Computed values

Ba1 O6 Sn1 Zr2 (Pmm2), (001) plane strained biaxially by -1% by PBEsol → V/N 14 Å³/atom